Calculated properties

Formula & Case & Functional & Remark & Highest temperature of the ALD window, scanned from 50 to 400 °C [°C] \\
\hline
thermal ALD of Rh on Rh(111) from Rh(CH2CHCH2)(CO)2, then O2, then H2 & doses: 10 Pa for 2 s then 100 Pa for 10 s then 100 Pa for 10 s, with 5 s purges & a mean-field microkinetic model on RPBE//rev-vdW-DF2 (worse than guessing on published processes) & this model missed its lab check; depends on steps whose barriers are unknown; the model has no sink for the precursor's carbon, so any that stays limits growth; no sign that the precursor is stable; the window has gaps & 150 \\
thermally driven Ru ALD on the Ru(0001) substrate from the acetylacetonate precursor Ru(acac)2(CO)$_2$ with subsequent NH$_3$ and final H$_2$ doses & doses: 10 Pa for 2 s then 100 Pa for 10 s then 100 Pa for 10 s, with 5 s purges, acac: acetylacetonate & a mean-field microkinetic model on r²SCAN+rVV10//rev-vdW-DF2 (worse than guessing on published processes) & this model missed its lab check; the model has no sink for the precursor's carbon, so any that stays limits growth; no sign that the precursor is stable & 400 \\
Ir growth on Ir(111) by thermal ALD with Ir(C2H4)2Cp–O$_2$–CH$_3$OH cycles & doses: 10 Pa for 2 s then 100 Pa for 10 s then 100 Pa for 10 s, with 5 s purges & a mean-field microkinetic model on r²SCAN+rVV10//rev-vdW-DF2 (worse than guessing on published processes) & this model missed its lab check; the model has no sink for the precursor's carbon, so any that stays limits growth; no sign that the precursor is stable & 375 \\